formula & case & method & remark & O 1s BE shift vs. mean O BE of the defect-free film [eV] \\
\hline
amorphous InGaZnO₄ with a low mass density of 4.75 g cm⁻³ & O atom (neighbours Ga at 1.88 Å (which has 4 O), In at 2.12 Å (5 O), In at 2.20 Å (5 O), In at 2.51 Å (5 O); 2.2 Å from the defect) at an O vacancy holding one H (charge +1; as H on metal; the missing O was bonded to 2 In and 1 Ga; nearest metals Ga at 1.8 Å, In at 2.3 Å, In at 2.4 Å, Ga at 3.3 Å and Zn at 3.4 Å) & r2SCAN ΔSCF & not checked against measurements; a learned potential made the glass; without the cell's charged background, about 0.2 eV higher per unit of positive charge & 0.64 \\